DFT results

O vacancy near the interface of orthorhombic Hf₀.₅Zr₀.₅O₂(100) on amorphous Al₂O₃, 0.1 Å into the orthorhombic Hf0.5Zr0.5O2 from interface 2, at a site bonded to 1 Al + 1 Hf + 1 Zr
functional: HSE
remark: one site in one model; shallow levels aren't counted
q_stable at EF = E_VBM of orthorhombic Hf₀.₅Zr₀.₅O₂: 2 e
lowest-energy charge state with the Fermi level at the conduction-band minimum of orthorhombic Hf₀.₅Zr₀.₅O₂: 0.00 e